atomic F adsorbed on α-cristobalite SiO2(101) with 4.9 Cl per nm², surface concentration 0.61E14 cm-2
functional: r2SCAN+rVV10
remark: at best metastable, as a reacted form is lower in r2SCAN+rVV10
length of the shortest adsorbate-to-surface F-Cl bond: 2.19 Å